Calculated properties

At the LAK on r²SCAN geometries level, a Zn atom (neighbours O at 1.98, 1.99, 2.02 and 2.09 Å; H at 1.77 Å; nearest metal In at 2.97 Å; 1.77 Å from the defect) at interstitial H (charge 0; as H on metal; nearest metals Zn at 1.8 Å, Ga at 2.1 Å, Ga at 2.4 Å, Ga at 2.6 Å and Ga at 3.3 Å) in a-InGaZnO4 cooled at a rate of 3 × 10¹² K/s (remark: a learned potential made the glass; the structure isn't a minimum in HSE06; this form is never the stable one in HSE06) shows a s-projected atomic spin population (PAW sphere) of -0.009 electrons, a l = 1 projected spin population in the atom's PAW augmentation sphere of -0.002 electrons and an atomic d spin population ρ_d within the PAW radius of 0.065 electrons. According to r2SCAN meta-GGA, an O atom (neighbours Ga at 1.85 Å (which has 4 O), Ga at 1.89 Å (3 O), Ga at 2.02 Å (5 O); 3.1 Å from the defect) at an O vacancy (charge +1; the missing O was bonded to 3 Ga; nearest metals Ga at 1.9 Å, Ga at 2.0 Å, Ga at 2.2 Å, Ga at 3.1 Å and Ga at 3.3 Å) in amorphous form of Ga2O3 (remark: a learned potential made the glass; this form is never the stable one in HSE06) has a s-projected atomic spin population (PAW sphere) of 0.006 electrons and a l = 1 projected spin population in the atom's PAW augmentation sphere of 0.045 electrons. At the HSE06 on r²SCAN geometries level, a Zn atom (neighbours O at 1.95, 1.99, 2.04 and 2.44 Å; nearest metal Zn at 2.97 Å; 1.84 Å from the defect) at an O vacancy (charge +1; the missing O was bonded to 4 Zn; nearest metals Zn at 1.8 Å, Zn at 1.8 Å, Zn at 1.9 Å, Zn at 2.1 Å and Ga at 3.4 Å) in amorphous InGaZnO_x (In/Ga/Zn molar ratio 5/1/6) (remark: a learned potential made the glass; it may ionize in a larger cell; this form is never the stable one in HSE06) shows a s-projected atomic spin population (PAW sphere) of 0.035 electrons, a l = 1 projected spin population in the atom's PAW augmentation sphere of 0.034 electrons and an atomic d spin population ρ_d within the PAW radius of 0.006 electrons. According to r2SCAN meta-GGA, a Ga atom (neighbours O at 1.83, 1.83 and 1.87 Å; nearest metal Zn at 2.80 Å; 1.69 Å from the defect) with the most spin in its sphere at an O vacancy (charge +1; the missing O was bonded to 1 Ga and 3 Zn; nearest metals Ga at 1.7 Å, Zn at 1.8 Å, Zn at 2.8 Å, Zn at 2.8 Å and Zn at 3.1 Å) in Ga-Zn-O in the amorphous phase (Ga:Zn at. ratio 1:5) (remark: a learned potential made the glass; this form is never the stable one in HSE06) has a s-projected atomic spin population (PAW sphere) of 0.071 electrons, a l = 1 projected spin population in the atom's PAW augmentation sphere of 0.094 electrons and an atomic d spin population ρ_d within the PAW radius of 0.013 electrons. According to HSE06 on r²SCAN geometries, an O atom (neighbours Ga at 1.82 Å (which has 4 O), Ga at 1.89 Å (3 O), Zn at 1.99 Å (4 O); 2.87 Å from the defect) at an O vacancy holding one H (charge 0; as H on metal; the missing O was bonded to 2 Ga and 1 Zn; nearest metals Ga at 1.8 Å, Ga at 2.1 Å, Zn at 2.4 Å, Ga at 3.6 Å and Ga at 3.6 Å) in Ga-Zn-O in the amorphous phase (Ga:Zn at. ratio 2:1) (remark: a learned potential made the glass; it may ionize in a larger cell; this form is never the stable one in HSE06) has a s-projected atomic spin population (PAW sphere) of 0.014 electrons and a l = 1 projected spin population in the atom's PAW augmentation sphere of 0.035 electrons. At the LAK on r²SCAN geometries level, an O atom (neighbours Zn at 2.02 Å (which has 4 O), Zn at 2.11 Å (3 O), In at 2.21 Å (5 O), In at 2.29 Å (5 O); 2.33 Å from the defect) at an O vacancy (charge +1; the missing O was bonded to 1 In and 3 Zn; nearest metals Zn at 1.7 Å, Zn at 2.3 Å, Zn at 2.4 Å, In at 2.6 Å and Zn at 3.3 Å) in In-Zn-O in the amorphous phase (In:Zn at. ratio 1:5) (remark: a learned potential made the glass; this form is never the stable one in HSE06) shows a s-projected atomic spin population (PAW sphere) of 0.010 electrons and a l = 1 projected spin population in the atom's PAW augmentation sphere of 0.090 electrons.